Calculated properties

- bare (110)-oriented molybdenum surface, surface Mo atom (bonded to H and 10 Mo, and to S of the adsorbate; 0.1 Å above the adsorbate-free surface's top heavy atom) beside reacted HexSH (split into C6H13S (on Mo) and H (on Mo)), at a coverage of 0.89/nm²: PBEsol ΔSCF on r2SCAN+rVV10 geometries (remark: its lab check passed, but had no case like this; other products may be lower) Mo 3d5/2 core-level binding energy (CLBE, Fermi-level reference, aligned to one measured peak) 227.85 eV, Mo 3d5/2 binding energy shift relative to the substrate peak -0.04 eV